Computed values

gaseous AlH(SH), name: hydrido(sulfanyl)aluminium by ωB97M-V//ωB97X-D3(BJ) => Al 3p AO contribution to the excess-electron MO (optimized anion) 40 %, Al 3s AO contribution to the excess-electron MO (optimized anion) 36 %, H 1s AO contribution to the excess-electron MO (optimized anion) 10 %, S 3p AO contribution to the excess-electron MO (optimized anion) 9 %, proportion of the additional electron's orbital in the relaxed negative ion not described by the free atoms' occupied shells 5 %, root-mean-square (RMS) radius of the orbital occupied by the extra electron in the geometry-optimized anion 2.1 Å
gaseous AlH(NHMe), name: hydrido(methylamido)aluminium by ωB97M-V//ωB97X-D3(BJ) => Al 3p AO contribution to the excess-electron MO (optimized anion) 47 %, Al 3s AO contribution to the excess-electron MO (optimized anion) 34 %, H 1s AO contribution to the excess-electron MO (optimized anion) 12 %, proportion of the additional electron's orbital in the relaxed negative ion not described by the free atoms' occupied shells 5 %, root-mean-square (RMS) radius of the orbital occupied by the extra electron in the geometry-optimized anion 2.0 Å
gaseous AlH2(tBu), name: (tert-butyl)dihydridoaluminium by ωB97M-V//ωB97X-D3(BJ) => Al 3p AO contribution to the excess-electron MO (optimized anion) 76 %, Al 3s AO contribution to the excess-electron MO (optimized anion) 11 %, H 1s AO contribution to the excess-electron MO (optimized anion) 6 %, root-mean-square (RMS) radius of the orbital occupied by the extra electron in the geometry-optimized anion 2.3 Å
gaseous AlMe2(NEtMe), name: (ethylmethylamido)dimethylaluminium by ωB97M-V//ωB97X-D3(BJ) (remark: the ion is at best metastable) => Al 3p AO contribution to the excess-electron MO (optimized anion) 44 %, Al 3s AO contribution to the excess-electron MO (optimized anion) 14 %, H 1s AO contribution to the excess-electron MO (optimized anion) 8 %, N 2p AO contribution to the excess-electron MO (optimized anion) 5 %, C 2s AO contribution to the excess-electron MO (optimized anion) 4 %, proportion of the additional electron's orbital in the relaxed negative ion not described by the free atoms' occupied shells 21 %
gaseous AlMe2(NH3), name: amminedimethylaluminium by ωB97M-V//ωB97X-D3(BJ) => Al 3p AO contribution to the excess-electron MO (optimized anion) 39 %, Al 3s AO contribution to the excess-electron MO (optimized anion) 26 %, H 1s AO contribution to the excess-electron MO (optimized anion) 10 %, C 2p AO contribution to the excess-electron MO (optimized anion) 4 %, proportion of the additional electron's orbital in the relaxed negative ion not described by the free atoms' occupied shells 16 %, root-mean-square (RMS) radius of the orbital occupied by the extra electron in the geometry-optimized anion 2.6 Å
gaseous AlMe2(CH2Ph), name: (benzyl)dimethylaluminium by ωB97M-V//ωB97X-D3(BJ) => Al 3p AO contribution to the excess-electron MO (optimized anion) 58 %, Al 3s AO contribution to the excess-electron MO (optimized anion) 14 %, C 2p AO contribution to the excess-electron MO (optimized anion) 9 %, H 1s AO contribution to the excess-electron MO (optimized anion) 6 %, proportion of the additional electron's orbital in the relaxed negative ion not described by the free atoms' occupied shells 10 %, root-mean-square (RMS) radius of the orbital occupied by the extra electron in the geometry-optimized anion 2.5 Å
gaseous Al(vinyl)3, name: trivinylaluminium by ωB97M-V//ωB97X-D3(BJ) => Al 3p AO contribution to the excess-electron MO (optimized anion) 55 %, C 2p AO contribution to the excess-electron MO (optimized anion) 23 %, Al 3s AO contribution to the excess-electron MO (optimized anion) 12 %, proportion of the additional electron's orbital in the relaxed negative ion not described by the free atoms' occupied shells 8 %, root-mean-square (RMS) radius of the orbital occupied by the extra electron in the geometry-optimized anion 2.5 Å
gaseous AlMe2(OSiMe3), name: dimethyl(trimethylsiloxo)aluminium by ωB97M-V//ωB97X-D3(BJ) (remark: the ion is at best metastable) => Al 3p AO contribution to the excess-electron MO (optimized anion) 47 %, Al 3s AO contribution to the excess-electron MO (optimized anion) 18 %, H 1s AO contribution to the excess-electron MO (optimized anion) 6 %, C 2p AO contribution to the excess-electron MO (optimized anion) 5 %, C 2s AO contribution to the excess-electron MO (optimized anion) 4 %, proportion of the additional electron's orbital in the relaxed negative ion not described by the free atoms' occupied shells 15 %
gaseous AlCl2(NiPr2), name: dichloro(diisopropylamido)aluminium by ωB97M-V//ωB97X-D3(BJ) => Al 3p AO contribution to the excess-electron MO (optimized anion) 34 %, Al 3s AO contribution to the excess-electron MO (optimized anion) 32 %, Cl 3p AO contribution to the excess-electron MO (optimized anion) 14 %, N 2p AO contribution to the excess-electron MO (optimized anion) 7 %, proportion of the additional electron's orbital in the relaxed negative ion not described by the free atoms' occupied shells 8 %, root-mean-square (RMS) radius of the orbital occupied by the extra electron in the geometry-optimized anion 2.1 Å
gaseous Al(nBu)Cl2, name: butyldichloroaluminium by ωB97M-V//ωB97X-D3(BJ) => Al 3p AO contribution to the excess-electron MO (optimized anion) 44 %, Al 3s AO contribution to the excess-electron MO (optimized anion) 26 %, Cl 3p AO contribution to the excess-electron MO (optimized anion) 12 %, C 2p AO contribution to the excess-electron MO (optimized anion) 6 %, proportion of the additional electron's orbital in the relaxed negative ion not described by the free atoms' occupied shells 7 %, root-mean-square (RMS) radius of the orbital occupied by the extra electron in the geometry-optimized anion 2.1 Å
gaseous AlHMe, name: hydrido(methyl)aluminium by ωB97M-V//ωB97X-D3(BJ) => Al 3p AO contribution to the excess-electron MO (optimized anion) 47 %, Al 3s AO contribution to the excess-electron MO (optimized anion) 31 %, H 1s AO contribution to the excess-electron MO (optimized anion) 9 %, C 2p AO contribution to the excess-electron MO (optimized anion) 6 %, proportion of the additional electron's orbital in the relaxed negative ion not described by the free atoms' occupied shells 6 %, root-mean-square (RMS) radius of the orbital occupied by the extra electron in the geometry-optimized anion 2.1 Å
gaseous AlH(NHtBu), name: (tert-butylamido)hydridoaluminium by ωB97M-V//ωB97X-D3(BJ) => Al 3p AO contribution to the excess-electron MO (optimized anion) 49 %, Al 3s AO contribution to the excess-electron MO (optimized anion) 33 %, H 1s AO contribution to the excess-electron MO (optimized anion) 10 %, root-mean-square (RMS) radius of the orbital occupied by the extra electron in the geometry-optimized anion 2.0 Å
gaseous AlH2(iBu), name: dihydrido(isobutyl)aluminium by ωB97M-V//ωB97X-D3(BJ) => Al 3p AO contribution to the excess-electron MO (optimized anion) 74 %, Al 3s AO contribution to the excess-electron MO (optimized anion) 11 %, H 1s AO contribution to the excess-electron MO (optimized anion) 6 %, proportion of the additional electron's orbital in the relaxed negative ion not described by the free atoms' occupied shells 5 %, root-mean-square (RMS) radius of the orbital occupied by the extra electron in the geometry-optimized anion 2.3 Å
gaseous AlPhCl2, name: dichloro(phenyl)aluminium by ωB97M-V//ωB97X-D3(BJ) => Al 3p AO contribution to the excess-electron MO (optimized anion) 38 %, Al 3s AO contribution to the excess-electron MO (optimized anion) 28 %, Cl 3p AO contribution to the excess-electron MO (optimized anion) 13 %, C 2p AO contribution to the excess-electron MO (optimized anion) 8 %, proportion of the additional electron's orbital in the relaxed negative ion not described by the free atoms' occupied shells 9 %, root-mean-square (RMS) radius of the orbital occupied by the extra electron in the geometry-optimized anion 2.2 Å
gaseous AlMe2(OEt), name: ethoxodimethylaluminium by ωB97M-V//ωB97X-D3(BJ) (remark: the ion is at best metastable) => Al 3p AO contribution to the excess-electron MO (optimized anion) 45 %, Al 3s AO contribution to the excess-electron MO (optimized anion) 17 %, H 1s AO contribution to the excess-electron MO (optimized anion) 7 %, C 2p AO contribution to the excess-electron MO (optimized anion) 5 %, C 2s AO contribution to the excess-electron MO (optimized anion) 4 %, proportion of the additional electron's orbital in the relaxed negative ion not described by the free atoms' occupied shells 18 %
gaseous AlMe(SiH3), name: methyl(silyl)aluminium by ωB97M-V//ωB97X-D3(BJ) => Al 3p AO contribution to the excess-electron MO (optimized anion) 38 %, Al 3s AO contribution to the excess-electron MO (optimized anion) 32 %, Si 3p AO contribution to the excess-electron MO (optimized anion) 7 %, H 1s AO contribution to the excess-electron MO (optimized anion) 7 %, C 2p AO contribution to the excess-electron MO (optimized anion) 4 %, proportion of the additional electron's orbital in the relaxed negative ion not described by the free atoms' occupied shells 7 %
gaseous AlCl2(dmp), name: dichloro(3-dimethylaminopropyl)aluminium by ωB97M-V//ωB97X-D3(BJ) (remark: the ion is at best metastable) => Al 3p AO contribution to the excess-electron MO (optimized anion) 36 %, Al 3s AO contribution to the excess-electron MO (optimized anion) 28 %, Cl 3p AO contribution to the excess-electron MO (optimized anion) 12 %, C 2p AO contribution to the excess-electron MO (optimized anion) 5 %, proportion of the additional electron's orbital in the relaxed negative ion not described by the free atoms' occupied shells 10 %, root-mean-square (RMS) radius of the orbital occupied by the extra electron in the geometry-optimized anion 2.2 Å
gaseous AlMe2(NH2), name: amidodimethylaluminium by ωB97M-V//ωB97X-D3(BJ) (remark: more diffuse functions might bind the anion more; the ion is at best metastable) => Al 3p AO contribution to the excess-electron MO (optimized anion) 36 %, Al 3s AO contribution to the excess-electron MO (optimized anion) 14 %, H 1s AO contribution to the excess-electron MO (optimized anion) 7 %, N 2p AO contribution to the excess-electron MO (optimized anion) 6 %, C 2s AO contribution to the excess-electron MO (optimized anion) 4 %, proportion of the additional electron's orbital in the relaxed negative ion not described by the free atoms' occupied shells 31 %
gaseous AlMe2(CF3), name: dimethyl(trifluoromethyl)aluminium by ωB97M-V//ωB97X-D3(BJ) => Al 3p AO contribution to the excess-electron MO (optimized anion) 55 %, Al 3s AO contribution to the excess-electron MO (optimized anion) 19 %, C 2p AO contribution to the excess-electron MO (optimized anion) 6 %, H 1s AO contribution to the excess-electron MO (optimized anion) 6 %, proportion of the additional electron's orbital in the relaxed negative ion not described by the free atoms' occupied shells 10 %, root-mean-square (RMS) radius of the orbital occupied by the extra electron in the geometry-optimized anion 2.2 Å
gaseous AlHCl, name: chlorohydridoaluminium by ωB97M-V//ωB97X-D3(BJ) => Al 3p AO contribution to the excess-electron MO (optimized anion) 39 %, Al 3s AO contribution to the excess-electron MO (optimized anion) 35 %, H 1s AO contribution to the excess-electron MO (optimized anion) 14 %, Cl 3p AO contribution to the excess-electron MO (optimized anion) 8 %, proportion of the additional electron's orbital in the relaxed negative ion not described by the free atoms' occupied shells 4 %, root-mean-square (RMS) radius of the orbital occupied by the extra electron in the geometry-optimized anion 2.0 Å
gaseous AlH2(AsH3), name: (arsine)dihydridoaluminium by ωB97M-V//ωB97X-D3(BJ) => Al 3p AO contribution to the excess-electron MO (optimized anion) 54 %, Al 3s AO contribution to the excess-electron MO (optimized anion) 26 %, H 1s AO contribution to the excess-electron MO (optimized anion) 14 %, root-mean-square (RMS) radius of the orbital occupied by the extra electron in the geometry-optimized anion 2.2 Å
gaseous AlH2(SiMe3), name: dihydrido(trimethylsilyl)aluminium by ωB97M-V//ωB97X-D3(BJ) => Al 3p AO contribution to the excess-electron MO (optimized anion) 78 %, Al 3s AO contribution to the excess-electron MO (optimized anion) 8 %, root-mean-square (RMS) radius of the orbital occupied by the extra electron in the geometry-optimized anion 2.3 Å
gaseous Al(iPr)3, name: triisopropylaluminium by ωB97M-V//ωB97X-D3(BJ) => Al 3p AO contribution to the excess-electron MO (optimized anion) 67 %, Al 3s AO contribution to the excess-electron MO (optimized anion) 12 %, C 2p AO contribution to the excess-electron MO (optimized anion) 7 %, H 1s AO contribution to the excess-electron MO (optimized anion) 4 %, proportion of the additional electron's orbital in the relaxed negative ion not described by the free atoms' occupied shells 6 %, root-mean-square (RMS) radius of the orbital occupied by the extra electron in the geometry-optimized anion 2.4 Å